amorphous SiO2 with 4.1×10¹⁴ OH/cm², tetrakis(dimethylamido)hafnium adsorbed on a full inhibitor layer of dichlorodimethylsilane (bound by SiMe2Cl2 + H* → SiC2H6Cl* + HCl; 2.8 per nm²), surface cell area 1.45 nm² by r²SCAN+rVV10 (remark: one patch of a glass that a learned potential made; the slab has a lower form) => shortest distance from the molecule's Hf to an inhibitor's H 3.03 Å, height of the precursor's Hf above the undisturbed layer's top heavy atom 2.5 Å, net Bader charge of the adsorbed molecule 0.01 e
clean (111) surface of copper, HfCl4 adsorbed on a full inhibitor layer of butylphosphonic acid (bound by BuPO3H2 → PC4H10O3* + ½ H2; 5.4 per nm²), surface cell area 1.48 nm² by r²SCAN+rVV10 => shortest distance from the molecule's Hf to an inhibitor's H 2.98 Å, height of the precursor's Hf above the undisturbed layer's top heavy atom 3.2 Å, net Bader charge of the adsorbed molecule 0.00 e